Simulation summary

second intermediate in the aqueous cleavage of the Si-C bond of Si(OH)3-CH3 (a cluster model of a low-k organosilicate) by acid hydrolysis with H3O⁺, 2 further explicit waters, etchant at 1 mol/L, dissociative path; at this point: with the bond broken and nothing in its place by ωB97M-V/SMD//B3LYP-D4 => intrinsic atomic orbital charge on the central Si 1.97 e, intrinsic atomic orbital charge on the leaving C -0.67 e